{"compound": "substitutional Co on the Al site at the Σ3 (112)[11̄0] symmetric tilt grain boundary of CsCl-type RhAl", "system": "one solute per 0.87 nm² of GB, occupying the most loosely packed Al site", "method": "r²SCAN", "remark": "not checked against measurements", "E_seg relative to a substitutional site in bulk RhAl (negative if bound) [eV]": 0.39}